Formula & System & Method & Deformation energy of the substrate [eV] & Molecular deformation energy on adsorption [eV] & Interaction energy of the deformed adsorbate and surface [eV] & non-local van der Waals contribution to the adsorption energy [eV] & Adsorption-induced change in zero-point energy [eV] & Highest harmonic vibrational frequency of the adsorbate [1/cm] \\
\hline
adsorbed XeF2 on alpha-quartz SiO2(0001), 9.7 geminal SiOH/nm² & molecularly adsorbed at 0.70 per nm² & r2SCAN+rVV10 & 0.03 & 0.00 & -0.41 & -0.16 & 0.01 & 547 \\
bare m-HfO2(-111) with adsorbed O2 & molecularly adsorbed at 0.76 per nm² & r2SCAN+rVV10 & 0.01 & 0.00 & -0.31 & -0.13 & 0.03 & 1590 \\